DFT results

formula & symmetry & system & theory & remark & result \\
\hline
Ba₁₀Cu₅O₁₇ & #2 & neutral missing O atom, Wyckoff position 2i (0.41, 0.3, 0.7), O-rich limit & r²SCAN & - & formation energy before relaxation 0.95 eV; ΔM_net 0.3 Bohr magnetons \\
Ba₃Sr₄O₇ & #71 & (1 0 7) facet, top layer O, then Ba₃Sr₄O₅ & r²SCAN & - & mean tensile surface stress (τ_11 + τ_22)/2 1.7 N/m \\
YZrAs & I4/mmm & (103) surface, ending in half a plane of Zr over As & r²SCAN & - & work function 3.65 eV \\
zinc blende SiGe & - & missing Ge atom next to a missing Ge atom, ordered arrangement of the alloy atoms & HSE & v_Ge–v_Ge(+1) can rearrange into a lower defect; v_Ge–v_Ge(0) can rearrange into a lower defect; at or just beyond a band edge in HSE06 & (+1/0) CTL above the VBM -0.02 eV; (+1/0) CTL below the CBM 1.11 eV \\
cubic lanthanum titanium trioxide & - & (2 1 1) facet, top layer a half-occupied layer of O, then LaTiO & r²SCAN & - & γ_surf 1.48 J m⁻² \\
ScAlN2 & Pmc21 & N on Al's site & r2SCAN with HSE06 band edges & - & ZPL energy for hole capture by the -1 charge state 2.56 eV; lattice reorganization energy λ (h⁺ capture, initial q = -1) 1.16 eV; average phonon energy ⟨ħω⟩ for hole trapping at a defect of charge -1 60 meV; S (Huang–Rhys, lower bound) for h⁺ capture at q = -1 19.5; classical barrier ΔE_b for non-radiative hole capture in the -1 charge state 0.42 eV; emission peak energy for radiative hole capture in charge state -1 1.40 eV \\
beta-silicon carbide & - & H interstitial next to a H interstitial & HSE & - & E_bind for Fermi level at the valence band maximum (positive if bound) -0.33 eV; E_bind for Fermi level in the middle of the gap (positive if bound) 0.18 eV; E_bind for Fermi level at the conduction band minimum (positive if bound) 0.46 eV; E_bind for neutral pair from neutral constituents (positive if bound) 2.40 eV \\
3R-MoSe2 & R3m & Nb on Mo's site & r2SCAN+rVV10 with HSE06 band edges & - & (0/-1) CTL above the VBM 0.08 eV; (0/-1) CTL below the CBM 1.33 eV \\
Cu₂Al₂SeS₃ & #5 & Si-for-Al substitution & r2SCAN with HSE06 band edges & - & unpaired electron count at charge +1 0.00; unpaired electron count at charge 0 1; unpaired electron count at charge -1 0.00 \\
half-Heusler MgPtSb & F-43m & (100) surface, ending in half a plane of Pt over MgSb & r²SCAN & - & work function 4.49 eV \\
Cu₂ZnO₄ & #227 & - & r²SCAN & - & cell volume per atom 10.1 Å3/atom \\
Bi₃SbO₇ & #2 & Sn-for-Bi substitution, Wyckoff position 2i (0.26, 0.54, 0.37), at the chemical potential limit that most favours the defect & r2SCAN with HSE06 band edges & - & defect formation energy E^f for a mid-gap Fermi level 1.77 eV \\